DFT results

DFT-r2SCAN run on an O vacancy with added 2 H near the interface of amorphous Al2O3 on amorphous SiO2, 0.6 Å into the amorphous Al2O3 from interface 1 (remark: one site in one model; shallow levels aren't counted; the passivant doesn't stay bonded at the defect; includes a wider rearrangement of the stack; its depth differs with its charge) finished: q(EF = E_VBM), a-Al2O3 = 4 e, stable defect charge for the Fermi level at the bottom of the conduction band of amorphous Al2O3 = 0.00 e